As for Ge in the film (site 5, with 3 Ti, 2 Ge and 1 Si as neighbours) at a contact of amorphous Ti0.33(Si,Ge)0.67 on Si0.5Ge0.5, sample 4 was studied in r²SCAN (VASP, relaxed), where its segregation energy from the bulk equals -1.19 eV, its shift of the electron barrier equals -0.0624 eV and its volume added by the dopant equals -0.636 Å³.

Sb for Ge in plane 4 (site 3, with 2 Ge and 2 Si as neighbours) at a contact of amorphous Ti0.50(Si,Ge)0.50 on Si0.5Ge0.5, sample 22 was studied in HSE06 with spin–orbit coupling, where its segregation energy from the bulk equals -0.524 eV and its shift of the electron barrier equals -0.685 eV.

B_Si at the a-Co0.50Si0.50/Si contact (plane 3, site 1, 4 Si neighbours, sample 4) was studied in r²SCAN (VASP, relaxed), where its segregation energy from the bulk equals -0.404 eV, its shift of the electron barrier equals 0.508 eV and its volume added by the dopant equals -11.4 Å³.

Within PET-MAD (a learned potential, unrelaxed), the selenium dopant occupying germanium site 2, surrounded by 4 Ti, 2 Ge and 1 Si, in the film of an a-Ti0.50(Si,Ge)0.50-on-Si0.5Ge0.5 contact (sample 3) is found to have a segregation energy from the bulk of -1.94 eV.

Within r²SCAN (VASP, relaxed), Ga_Si at the a-Co0.50Si0.50/Si contact (plane 3, site 4, 4 Si neighbours, sample 3) is found to have a segregation energy from the bulk of -0.354 eV and a shift of the electron barrier of 0.505 eV.

Within PET-MAD (a learned potential, unrelaxed), the Se-for-Si substitution in layer 1 of wide a-Ti0.50Si0.50/Si interface sample 4 (site 3, NN: 3 Ti + 3 Si) is found to have a segregation energy from the bulk of -1.39 eV.

As_Si at the a-Ti0.50Si0.50/Si contact (plane 4, site 4, 4 Si neighbours, sample 9) was studied in r²SCAN (VASP, relaxed, k points: 4), where its segregation energy from the bulk equals -0.0864 eV, its shift of the electron barrier equals -0.263 eV and its volume added by the dopant equals 5.23 Å³.

Within PET-MAD (a learned potential, unrelaxed), substitutional As on Si site 1 (4 Hf and 3 Si neighbors) in layer 1 of the a-Hf0.50Si0.50/Si interface (sample 2) is found to have a segregation energy from the bulk of 0.0512 eV.